Ag6Sn (space group P3), no spin
functional: r²SCAN
V/N: 18 Å³ per atom

ThFe (space group Cmcm)
functional: r²SCAN
D_calc: 10.48 g cm⁻³
decomposition energy ΔEd (compound minus competing phases): 127 meV/atom
cohesive energy Ec: 5.18 eV per atom
density of states at the Fermi energy: 0.60 per eV per atom

La2Yb2Te5 (space group Pnma)
functional: r2SCAN+rVV10
D_calc: 6.93 g cm⁻³
decomposition energy ΔEd (compound minus competing phases): 75 meV/atom
cohesive energy Ec: 4.62 eV per atom
density of states at the Fermi energy: 0.53 per eV per atom

TiNb5Mn9Sn5 (space group I-4)
functional: r²SCAN
V/N: 17 Å³ per atom

InGeTe (space group R-3m)
functional: rev-vdW-DF2
V/N: 32 Å³ per atom

Si2Te (space group Cmcm), (010) surface
functional: r2SCAN+rVV10
surface energy: 0.2 J m-2

FeIn2Te4 (space group Cm)
functional: r2SCAN+rVV10
shear modulus: 13 GPa
Young's modulus (Y): 35 GPa

Zn2InAlSeS4 (space group R3m)
functional: HSE06
calculated min. direct gap: 1.98 eV
calculated band gap with SOC: 1.85 eV

YZnGaO4 (space group P31m)
functional: r²SCAN
V/N: 12 Å³ per atom

ZnMo2O4 (space group Fd-3m), double counting: following, bands: r2scan, kelvin: 600
functional: r2SCAN+DMFT at 600 K, paramagnetic
PM-phase electronic gap within DMFT: 0.0 eV
largest long-time local moment (z component, paramagnetic DMFT): 1.01 Bohr magnetons
highest DMFT-calculated instantaneous local moment along the quantization axis: 1.97 Bohr magnetons

MnPdPt (space group Pm)
functional: r²SCAN
ΔEf: -0.5 eV per atom

titanium(III) oxide (space group Cmcm)
functional: r2SCAN+U
magnetic moment per atom: 0.0 μ_B/atom

Ag2PbCdO4 (space group C2/m)
functional: r2SCAN with spin-orbit coupling
signed inversion gap at the r2SCAN level (positive if normal, negative if inverted): 0.24 eV

BaMgVF6 (space group P2_1)
functional: r2SCAN+U
V/N: 14 Å³ per atom

Co3RhPt2 (space group R32)
functional: r²SCAN
bulk modulus B0: 237 GPa

MgNpTiO6 (space group P-1)
functional: r²SCAN
magnetic moment per atom: 0.0 μ_B/atom